According to LAK, the Mg-In compound MgIn in Pm-3m has a density of states within about 0.4 eV of the Fermi energy of 0.351 states/eV per atom.
According to HSE06 hybrid DFT, MgCdGe2O6 in R3 has a calculated E_gap of 3.98 eV.